Calculated properties

TPSS gives bismuth monotelluride [No. 225] (+1.5% (110) biaxial strain, out-of-plane dimension fixed) a DOS within ~0.2 eV of EF of 0.860 states/eV per atom.
DFT (LDA) gives GeSi₂C₂Sn [No. 156] a DOS within ~0.2 eV of EF of 0.324 states/eV per atom.
DFT (r2SCAN) gives HfNi2Si2 [I4/mmm] a DOS within ~0.2 eV of EF of 0.482 states/eV per atom.
DFT (LDA) predicts that Ni₃PtGeSi₃ [No. 6] has a DOS within ~0.2 eV of EF of 0.301 states/eV per atom.